Formula; Space group; System; Functional; Remark; Result
rhombohedral TiAlBr6; #148; -; r2SCAN+D3(BJ); doubtful: the run may have ended in a false, metastable or unconverged electronic or spin state; electronic density of states near the Fermi level (within about 0.2 eV) 0.535 states/eV per atom
monoclinic Co6PtNi; #12; -2.4% axial strain in the [100] direction; DFT-r2SCAN; -; "electronic density of states near the Fermi level (within about 0.2 eV) 0.788 states/eV per atom; spin polarization ratio near the Fermi energy -68.53 %; maximum local spin moment 1.998 μB"
rhombohedral Nb3Ru4In; #166; -; vdW-DF3-opt2; -; electronic density of states near the Fermi level (within about 0.2 eV) 1.058 states/eV per atom
tetragonal Ti2IrPtNi2Al2; #115; -; DFT-r2SCAN; -; electronic density of states near the Fermi level (within about 0.2 eV) 0.771 states/eV per atom
Ba2ZnMg; Imm2; -; DFT (LDA); -; "electronic density of states near the Fermi level (within about 0.2 eV) 0.945 states/eV per atom; average band velocity magnitude at E_F 3.494 10⁵ m/s"
beta-CoGa; -; (111) plane strained biaxially by +0.75%; AM05; -; "electronic density of states near the Fermi level (within about 0.2 eV) 0.710 states/eV per atom; average band velocity magnitude at E_F 2.653 10⁵ m/s; total energy per atom referenced to zero strain 1.639 meV per atom; average in-plane normal stress (+ tensile, − compressive) 3.010 GPa"
cubic Ni8N; #225; ferromagnetic order; DFT-PBEsol; -; "electronic density of states near the Fermi level (within about 0.2 eV) 1.393 states/eV per atom; spin polarization ratio near the Fermi energy -41.16 %; maximum local spin moment 0.604 μB"
monoclinic SrCaIrGaO6; #8; -; rMS-RPBEl; -; "electronic density of states near the Fermi level (within about 0.2 eV) 0.398 states/eV per atom; spin polarization ratio near the Fermi energy -77.95 %; maximum local spin moment 1.069 μB"
Sn2ZrSe5Te; P3m1; -; LDA+SOC; -; electronic density of states near the Fermi level (within about 0.2 eV) 0.167 states/eV per atom
monoclinic V2InO6; #12; (001) plane strained biaxially by +2.25%; TM; -; "electronic density of states near the Fermi level (within about 0.2 eV) 0.294 states/eV per atom; spin polarization ratio near the Fermi energy 99.97 %; maximum local spin moment 0.520 μB"
trigonal CaLaPd2As2; #164; -; MS-PBEl; -; electronic density of states near the Fermi level (within about 0.2 eV) 0.240 states/eV per atom
CuNi2In2; P-3m1; on the lattice of CuAu2In2; DFT-r2SCAN; -; electronic density of states near the Fermi level (within about 0.2 eV) 0.661 states/eV per atom